Computed values

Crystal; Symmetry; Case; Theory; Remark; Formation enthalpy [eV]
Ti6AlSiC4; P-6m2; v_C× center (site 2 of 2), 48-atom cell, from the pure elements; DFT-r2SCAN; -; 2.6
hcp Hf; -; H_i× center, 36-atom cell, from the pure elements; vdW-DF-cx; doubtful: it includes the strain energy of another functional's geometry; -0.4
ScAlCTe; R3m; v_Al× center, 28-atom cell, from the pure elements; DFT-PBE; doubtful: it includes the strain energy of another functional's geometry; 3.1
Mg2GeSiO6; R3; v_O× center (site 2 of 2), 40-atom cell, from the pure elements; MACE-MPA-0 (machine-learned potential); -; 5.4